First-principles data

Compound & Symmetry & Functional & Spin polarization near the Fermi level [%] & Largest atomic spin magnetic moment [μ_B] \\
\hline
tetragonal HfCe2N2S2 & I4/mmm & GGA-PBEsol & 89.89 & 0.871 \\